First-principles data

Y-Pd-Cd compound Y₃Pd₂Cd (P4/mmm)
functional: DFT-r2SCAN
calculated bandgap: 0.00 eV

Br₄GeLi₂ (I4/mmm)
functional: DFT-HSE06
calculated bandgap: 1.76 eV

C6Br4O6Ru2 (C2/m), at 8 GPa
functional: HSE06+D3
calculated bandgap: 3.36 eV

Ti-Al compound TiAl₂ (Cmmm), +6.75% shear deformation between [001] and [010]
functional: v2-sregTM
calculated bandgap: 0.00 eV

Mg₂ZrTiO₆ (magnesium zirconium titanium oxide) (R3), (112̄0) in-plane biaxial strain of +1%
functional: DFT-HSE06
calculated bandgap: 5.28 eV

In₂WO₆ (indium tungsten oxide) (I4̄2m)
functional: r²SCAN0
calculated bandgap: 4.65 eV

α-BW
functional: DFT-r2SCAN
calculated bandgap: 0.00 eV
experimental value: band gap = 0 eV (a metal, no gap)

BiLa₆O₆Sb (Cm)
functional: GW (G₀W₀@r²SCAN)
calculated bandgap: 1.48 eV

ZrVNbSb (zirconium vanadium niobium antimonide) (I4/mmm)
functional: DFT-HSE06
calculated bandgap: 0.00 eV

NiAlCl₆ (nickel aluminum chloride) (C2/m), (100) in-plane biaxial strain of +3%
functional: r²SCAN+rVV10
remark: doubtful: the gap is so narrow that the bands may be crossed or inverted
calculated bandgap: 0.10 eV

Cs₄SSeTe₄Tl₄ (P1̄), (001) biaxial strain, ε∥ = -2.25%, ε⊥ = 0
functional: DFT-r2SCAN
calculated bandgap: 0.00 eV

CIF3 (Cmc21), -1.5% biaxial strain in the (010) plane
functional: HSE06+D3
calculated bandgap: 4.65 eV

InSiGe2C3N (Pm)
functional: DFT-HSE06
calculated bandgap: 2.85 eV

SnMoS₄ (tin molybdenum sulfide) (Cm)
functional: r²SCAN+rVV10
calculated bandgap: 0.00 eV

CaO₃Se (P2₁/c), (010) in-plane biaxial strain of +1.5%
functional: DFT-HSE06
calculated bandgap: 5.77 eV

Hf4Pt2In5 (P2/m)
functional: AM05
calculated bandgap: 0.00 eV

Sr₂RuZnO₆ (strontium ruthenium zinc oxide) (I4/m)
functional: DFT-HSE06
remark: doubtful
calculated bandgap: 0.72 eV

Cd₂HgZnTe₄ (cadmium mercury zinc telluride) (Cm), +1.5% shear deformation between [001] and [010]
functional: DFT-HSE06
calculated bandgap: 1.11 eV

Mn₃N₂ (manganese nitride) (I4/mmm), (001) biaxial strain, ε∥ = +2%, ε⊥ = 0
functional: OFR2
remark: not the ground state
calculated bandgap: 0.00 eV

InVO₄ (indium vanadium oxide) (Cmcm), (001) in-plane biaxial strain of +1%
functional: DFT-HSE06
calculated bandgap: 4.79 eV

YGa₃N₄ (yttrium gallium nitride) (Pmm2)
functional: DFT-r2SCAN
calculated bandgap: 1.77 eV

tetragonal CsO₂, (001) in-plane biaxial strain of -1.2%
functional: DFT-r2SCAN
calculated bandgap: 0.00 eV

Pt-Co-Pd compound PtCo₄Pd (P3m1)
functional: OFR2
calculated bandgap: 0.00 eV

NiCdF₆ (nickel cadmium fluoride) (R3̄), +2% uniaxial deformation along [0001]
functional: PBEsol+U
calculated bandgap: 1.94 eV

Mg2HgZnS4 (Cm)
functional: DFT (LDA)
calculated bandgap: 1.29 eV

Pt₃S₂Se₃Te (Cm)
functional: OFR2
calculated bandgap: 0.00 eV

RbYIn₂Cl₆ (rubidium yttrium indium chloride) (R3)
functional: r²SCAN+rVV10
calculated bandgap: 4.00 eV

211 MAX phase AlCTi₂, under uniaxial strain of -3% in the [11̄00] direction, other dimensions fixed
functional: DFT-PBEsol
calculated bandgap: 0.00 eV
experimental value: unstrained AlCTi2 (MAX phase, P63/mmc): band gap = 0 eV (a metal, no gap)

Ba2MnP2O8 (C2/m), -0.8% biaxial strain in the (001) plane
functional: HISS
calculated bandgap: 4.46 eV

ScAgV₂O₇ (scandium silver vanadium oxide) (C2), -0.8% uniaxial deformation along [100]
functional: mBJ
calculated bandgap: 2.01 eV

AsBaFeLaO₆ (Cm)
functional: DFT-r2SCAN
calculated bandgap: 0.40 eV

NiSeTe (P2₁3)
functional: DFT-r2SCAN
calculated bandgap: 0.00 eV